ωB97X-D3(BJ) predicts that gaseous TiCl3(dmp) (name: trichloro(3-dimethylaminopropyl)titanium) has a C–Ti–N interatomic angle of 77 degrees, a smallest Cl–Ti–Cl bond angle of 97 degrees, a widest Cl–Ti–Cl angle of 119 degrees, a smallest ∠(Cl–Ti–N) of 85 degrees and a ∠(Cl–Ti–N)_max of 164 degrees.